Computed values

We ran PBEsol on tin incorporated on the niobium sublattice in TaNb3N4 (space group P-6m2, No. 187) (on 1 of 9 sublattice sites) (remark: doubtful) and found that its density of states within about 0.4 eV of the Fermi level is 0.174 states/eV per atom.